{"compound": "CaHfO3", "space_group": "Cmcm", "system": "temperature: 300", "method": "DFT (PBEsol)", "lattice thermal conductivity along the most conductive direction at 300 K from the Boltzmann transport equation with PBEsol [W/mK]": 12.20, "smallest eigenvalue of the κ_lat tensor at T = 300 K (PBEsol) [W/mK]": 3.85, "ratio of highest to lowest directional phonon thermal conductivity at 300 K calculated with PBEsol": 3.2, "directionally averaged isotopically pure lattice thermal conductivity κ_lat at 300 K from the Boltzmann transport equation with the PBEsol functional [W/mK]": 7.60, "average phonon linewidth-to-frequency ratio at 300 K from the Boltzmann transport equation with PBEsol [%]": 2.6, "MFP above which phonons contribute half of κL at 300 K from the Boltzmann transport equation with PBEsol [nm]": 16.9}
{"compound": "NaTa(BO3)2", "space_group": "R-3", "system": "temperature: 300", "method": "DFT (PBEsol)", "lattice thermal conductivity along the most conductive direction at 300 K from the Boltzmann transport equation with PBEsol [W/mK]": 6.91, "directionally averaged isotopically pure lattice thermal conductivity κ_lat at 300 K from the Boltzmann transport equation with the PBEsol functional [W/mK]": 5.21, "relative contribution of four-phonon processes to the scattering of heat-carrying modes at 300 K, from the Boltzmann transport equation with the PBEsol functional [%]": 13, "MFP above which phonons contribute half of κL at 300 K from the Boltzmann transport equation with PBEsol [nm]": 23.1}
{"compound": "Be2ZrF8", "space_group": "I-4", "system": "temperature: 300", "method": "DFT (PBEsol)", "lattice thermal conductivity along the most conductive direction at 300 K from the Boltzmann transport equation with PBEsol [W/mK]": 6.82, "smallest eigenvalue of the κ_lat tensor at T = 300 K (PBEsol) [W/mK]": 4.94, "ratio of highest to lowest directional phonon thermal conductivity at 300 K calculated with PBEsol": 1.4, "directionally averaged isotopically pure lattice thermal conductivity κ_lat at 300 K from the Boltzmann transport equation with the PBEsol functional [W/mK]": 6.21, "average phonon linewidth-to-frequency ratio at 300 K from the Boltzmann transport equation with PBEsol [%]": 1.9, "MFP above which phonons contribute half of κL at 300 K from the Boltzmann transport equation with PBEsol [nm]": 36.7}
{"compound": "rhombohedral LaAlO3", "space_group": "R-3c", "system": "temperature: 300", "method": "DFT (PBEsol)", "lattice thermal conductivity along the most conductive direction at 300 K from the Boltzmann transport equation with PBEsol [W/mK]": 8.99, "phonon thermal conductivity κph in the direction where it is lowest, from the Boltzmann equation with the PBEsol functional at 300 K [W/mK]": 7.09, "ratio of κph in the most conductive direction to that in the least conductive (300 K, Boltzmann equation, PBEsol)": 1.27, "directionally averaged isotopically pure lattice thermal conductivity κ_lat at 300 K from the Boltzmann transport equation with the PBEsol functional [W/mK]": 7.73, "average phonon linewidth-to-frequency ratio at 300 K from the Boltzmann transport equation with PBEsol [%]": 2.3, "interband tunnelling share of κ_lat at 300 K (Boltzmann equation, PBEsol functional) [%]": 9}
{"compound": "RbRhO2", "space_group": "R-3m", "system": "temperature: 300", "method": "DFT (PBEsol)", "lattice thermal conductivity along the most conductive direction at 300 K from the Boltzmann transport equation with PBEsol [W/mK]": 33.48, "smallest eigenvalue of the κ_lat tensor at T = 300 K (PBEsol) [W/mK]": 8.02, "ratio of highest to lowest directional phonon thermal conductivity at 300 K calculated with PBEsol": 4.2, "directionally averaged isotopically pure lattice thermal conductivity κ_lat at 300 K from the Boltzmann transport equation with the PBEsol functional [W/mK]": 25.44, "average phonon linewidth-to-frequency ratio at 300 K from the Boltzmann transport equation with PBEsol [%]": 0.8, "MFP above which phonons contribute half of κL at 300 K from the Boltzmann transport equation with PBEsol [nm]": 33.2}
{"compound": "zinc-blende CdSe", "space_group": "F-43m", "system": "temperature: 300, grain: 50", "method": "DFT (PBEsol)", "lattice thermal conductivity along the most conductive direction at 300 K from the Boltzmann transport equation with PBEsol [W/mK]": 8.17, "directionally averaged isotopically pure lattice thermal conductivity κ_lat at 300 K from the Boltzmann transport equation with the PBEsol functional [W/mK]": 8.46, "relative contribution of four-phonon processes to the scattering of heat-carrying modes at 300 K, from the Boltzmann transport equation with the PBEsol functional [%]": 44, "MFP above which phonons contribute half of κL at 300 K from the Boltzmann transport equation with PBEsol [nm]": 179.5}
{"compound": "ThNF", "space_group": "R-3m", "system": "temperature: 300", "method": "DFT (PBEsol)", "lattice thermal conductivity along the most conductive direction at 300 K from the Boltzmann transport equation with PBEsol [W/mK]": 10.71, "smallest eigenvalue of the κ_lat tensor at T = 300 K (PBEsol) [W/mK]": 4.71, "ratio of highest to lowest directional phonon thermal conductivity at 300 K calculated with PBEsol": 2.3, "directionally averaged isotopically pure lattice thermal conductivity κ_lat at 300 K from the Boltzmann transport equation with the PBEsol functional [W/mK]": 8.71, "average phonon linewidth-to-frequency ratio at 300 K from the Boltzmann transport equation with PBEsol [%]": 1.6, "MFP above which phonons contribute half of κL at 300 K from the Boltzmann transport equation with PBEsol [nm]": 46.7}
{"compound": "LaPdSb", "space_group": "F-43m", "system": "temperature: 300", "method": "DFT (PBEsol)", "lattice thermal conductivity along the most conductive direction at 300 K from the Boltzmann transport equation with PBEsol [W/mK]": 2.39, "directionally averaged isotopically pure lattice thermal conductivity κ_lat at 300 K from the Boltzmann transport equation with the PBEsol functional [W/mK]": 2.41, "relative contribution of four-phonon processes to the scattering of heat-carrying modes at 300 K, from the Boltzmann transport equation with the PBEsol functional [%]": 12, "MFP above which phonons contribute half of κL at 300 K from the Boltzmann transport equation with PBEsol [nm]": 14.2}
{"compound": "HgZrV2O8", "space_group": "I-4", "system": "temperature: 300", "method": "DFT (PBEsol)", "lattice thermal conductivity along the most conductive direction at 300 K from the Boltzmann transport equation with PBEsol [W/mK]": 3.10, "phonon thermal conductivity κph in the direction where it is lowest, from the Boltzmann equation with the PBEsol functional at 300 K [W/mK]": 2.16, "ratio of κph in the most conductive direction to that in the least conductive (300 K, Boltzmann equation, PBEsol)": 1.44, "directionally averaged isotopically pure lattice thermal conductivity κ_lat at 300 K from the Boltzmann transport equation with the PBEsol functional [W/mK]": 2.79, "PBEsol average phonon linewidth normalized by frequency at 300 K [%]": 3.3, "MFP above which phonons contribute half of κL at 300 K from the Boltzmann transport equation with PBEsol [nm]": 10.3}
{"compound": "CaTh2N2F4", "space_group": "I4/mmm", "system": "temperature: 300", "method": "DFT (PBEsol)", "lattice thermal conductivity along the most conductive direction at 300 K from the Boltzmann transport equation with PBEsol [W/mK]": 7.07, "phonon thermal conductivity κph in the direction where it is lowest, from the Boltzmann equation with the PBEsol functional at 300 K [W/mK]": 1.86, "ratio of κph in the most conductive direction to that in the least conductive (300 K, Boltzmann equation, PBEsol)": 3.81, "directionally averaged isotopically pure lattice thermal conductivity κ_lat at 300 K from the Boltzmann transport equation with the PBEsol functional [W/mK]": 5.34, "average phonon linewidth-to-frequency ratio at 300 K from the Boltzmann transport equation with PBEsol [%]": 3.5, "interband tunnelling share of κ_lat at 300 K (Boltzmann equation, PBEsol functional) [%]": 8}
{"compound": "chalcopyrite ZnSiAs2", "space_group": "I-42d", "system": "temperature: 300", "method": "DFT (PBEsol)", "lattice thermal conductivity along the most conductive direction at 300 K from the Boltzmann transport equation with PBEsol [W/mK]": 20.16, "phonon thermal conductivity κph in the direction where it is lowest, from the Boltzmann equation with the PBEsol functional at 300 K [W/mK]": 17.58, "ratio of κph in the most conductive direction to that in the least conductive (300 K, Boltzmann equation, PBEsol)": 1.15, "directionally averaged isotopically pure lattice thermal conductivity κ_lat at 300 K from the Boltzmann transport equation with the PBEsol functional [W/mK]": 19.94, "average phonon linewidth-to-frequency ratio at 300 K from the Boltzmann transport equation with PBEsol [%]": 0.5, "MFP above which phonons contribute half of κL at 300 K from the Boltzmann transport equation with PBEsol [nm]": 283.2}
{"compound": "monoclinic ZrO2", "space_group": "P2_1/c", "system": "temperature: 300", "method": "DFT (PBEsol)", "lattice thermal conductivity along the most conductive direction at 300 K from the Boltzmann transport equation with PBEsol [W/mK]": 11.38, "smallest eigenvalue of the κ_lat tensor at T = 300 K (PBEsol) [W/mK]": 8.40, "ratio of κph in the most conductive direction to that in the least conductive (300 K, Boltzmann equation, PBEsol)": 1.35, "directionally averaged isotopically pure lattice thermal conductivity κ_lat at 300 K from the Boltzmann transport equation with the PBEsol functional [W/mK]": 10.21, "average phonon linewidth-to-frequency ratio at 300 K from the Boltzmann transport equation with PBEsol [%]": 1.6, "MFP above which phonons contribute half of κL at 300 K from the Boltzmann transport equation with PBEsol [nm]": 24.5}
{"compound": "SrTa2S4", "space_group": "Pmm2", "system": "temperature: 300", "method": "DFT (PBEsol)", "lattice thermal conductivity along the most conductive direction at 300 K from the Boltzmann transport equation with PBEsol [W/mK]": 18.00, "smallest eigenvalue of the κ_lat tensor at T = 300 K (PBEsol) [W/mK]": 5.38, "ratio of highest to lowest directional phonon thermal conductivity at 300 K calculated with PBEsol": 3.3, "directionally averaged isotopically pure lattice thermal conductivity κ_lat at 300 K from the Boltzmann transport equation with the PBEsol functional [W/mK]": 12.89, "average phonon linewidth-to-frequency ratio at 300 K from the Boltzmann transport equation with PBEsol [%]": 0.5, "MFP above which phonons contribute half of κL at 300 K from the Boltzmann transport equation with PBEsol [nm]": 72.4}
{"compound": "beta-VO(PO4)", "space_group": "Pnma", "system": "temperature: 300", "method": "DFT (PBEsol)", "lattice thermal conductivity along the most conductive direction at 300 K from the Boltzmann transport equation with PBEsol [W/mK]": 6.98, "directionally averaged isotopically pure lattice thermal conductivity κ_lat at 300 K from the Boltzmann transport equation with the PBEsol functional [W/mK]": 4.52, "relative contribution of four-phonon processes to the scattering of heat-carrying modes at 300 K, from the Boltzmann transport equation with the PBEsol functional [%]": 23, "MFP above which phonons contribute half of κL at 300 K from the Boltzmann transport equation with PBEsol [nm]": 9.1, "lattice thermal conductivity along the a axis at 300 K from the Boltzmann transport equation with the PBEsol functional [W/mK]": 5.06, "lattice thermal conductivity along the b axis at 300 K from the Boltzmann transport equation with PBEsol [W/mK]": 6.98}
{"compound": "Zn2GaSbN4", "space_group": "Pc", "system": "temperature: 300", "method": "DFT (PBEsol)", "lattice thermal conductivity along the most conductive direction at 300 K from the Boltzmann transport equation with PBEsol [W/mK]": 57.56, "directionally averaged isotopically pure lattice thermal conductivity κ_lat at 300 K from the Boltzmann transport equation with the PBEsol functional [W/mK]": 57.24, "relative contribution of four-phonon processes to the scattering of heat-carrying modes at 300 K, from the Boltzmann transport equation with the PBEsol functional [%]": 5, "MFP above which phonons contribute half of κL at 300 K from the Boltzmann transport equation with PBEsol [nm]": 414.8}
{"compound": "chalcopyrite CuBS2", "system": "temperature: 300", "method": "DFT (PBEsol)", "lattice thermal conductivity along the most conductive direction at 300 K from the Boltzmann transport equation with PBEsol [W/mK]": 13.37, "phonon thermal conductivity κph in the direction where it is lowest, from the Boltzmann equation with the PBEsol functional at 300 K [W/mK]": 12.04, "ratio of κph in the most conductive direction to that in the least conductive (300 K, Boltzmann equation, PBEsol)": 1.11, "directionally averaged isotopically pure lattice thermal conductivity κ_lat at 300 K from the Boltzmann transport equation with the PBEsol functional [W/mK]": 12.67, "average phonon linewidth-to-frequency ratio at 300 K from the Boltzmann transport equation with PBEsol [%]": 1.4, "MFP above which phonons contribute half of κL at 300 K from the Boltzmann transport equation with PBEsol [nm]": 226.1}